Computed values

Compound, Space group, System, Method, Calculated band gap [eV]
YScRuAg(1 1 0), #99, 9.3 Å film, HSE12s+SOC, 0.00
Mn2AlSi, #123, -, HSE06 hybrid DFT, 0.00